Computed values

Pd at the Σ13 symmetric tilt grain boundary of bcc Mo with boundary plane (431) and tilt axis [-111], 1.01 nm² per solute atom / r²SCAN (remark: not checked against measurements) / free-surface segregation energy from a substitutional site in bulk Mo (negative if bound) (solute at its most stable site on either fracture surface) -1.70 eV